Calculated properties

Formula & Space group & Case & Theory & Remark & Formation energy [eV] \\
\hline
Ga₅InP₄As₂ & Cm, no. 8 & neutral gallium monovacancy (V_{Ga}) (site 3 of 5), relative to the pure elements, supercell of 36 atoms & GAM & doubtful: it includes the strain energy of another functional's geometry & 3.43 \\
Mg5CuNi2O8 & P4/mmm & neutral Ni vacancy (site 1 of 2), 32-atom cell, from the pure elements & MS1 & doubtful: it includes the strain energy of another functional's geometry & 1.16 \\
In8PAs6Sb & Cm & neutral In-on-As antisite (site 3 of 6), 32-atom cell, from the pure elements & rev-vdW-DF2 & doubtful: it includes the strain energy of another functional's geometry & 1.76 \\
Pt₅RuTi₂ & Pbam, no. 55 & neutral ruthenium-on-platinum antisite defect (Ru_{Pt}) (site 3 of 3), relative to the pure elements, supercell of 32 atoms & r2SCAN & - & 0.67 \\
MgYPd2 & P4/mmm & neutral Y vacancy, 32-atom cell, from the pure elements & PBEsol & - & 2.48 \\
Al₂Ga₅As₆Sb & Cm, no. 8 & neutral gallium-on-aluminum antisite defect (Ga_{Al}) (next to 4 As), relative to the pure elements, supercell of 42 atoms & PBEsol & doubtful: it relaxed to a cell whose proportions differ from the given one's by over 8% & 0.24 \\
Cr₂MnGeSe₆ & R3, no. 146 & neutral selenium monovacancy (V_{Se}) (site 2 of 2), relative to the pure elements, supercell of 30 atoms & PBEsol & - & 2.08 \\
AuAgSr₂O₄ & C2/m, no. 12 & neutral silver-on-strontium antisite defect (Ag_{Sr}), relative to the pure elements, supercell of 24 atoms & MS0 & doubtful: it includes the strain energy of another functional's geometry & 6.71 \\
HfZrZn2 & P4/mmm & neutral Zn-on-Hf antisite, 32-atom cell, from the pure elements & PBEsol & - & 0.71 \\
HfNiP & Pnma & neutral Ni-on-P antisite, 24-atom cell, from the pure elements & PBEsol & - & 1.92 \\
AlInPSb & Pmc2₁, no. 26 & neutral indium monovacancy (V_{In}), relative to the pure elements, supercell of 32 atoms & AM05 & doubtful: it includes the strain energy of another functional's geometry & 2.06 \\
PtSeTe & P3m1 & neutral Se vacancy (site 2 of 4), 36-atom cell, from the pure elements & r2SCAN+SOC & doubtful: it includes the strain energy of another functional's geometry & 1.66 \\
Ge₃Si₄ & R3̄m, no. 166 & neutral interstitial germanium (Geᵢ), 42-atom host supercell, Si-rich regime & LDA & doubtful: it includes the strain energy of another functional's geometry & 2.97 \\
BiSn₂SbSe₅ & Cm, no. 8 & neutral selenium monovacancy (V_{Se}) (site 4 of 5), relative to the pure elements, supercell of 36 atoms & optB88-vdW & doubtful: it includes the strain energy of another functional's geometry & 1.65 \\
BaLaZnNbO6 & P1 & neutral O vacancy (site 5 of 6), 40-atom cell, from the pure elements & r2SCAN & - & 5.64 \\
Ga₂Au₄Mg₂Sr₃ & P3̄m1, no. 164 & neutral strontium monovacancy (V_{Sr}) (next to 6 Au and 6 Ga), relative to the pure elements, supercell of 44 atoms & PBEsol & - & 3.15 \\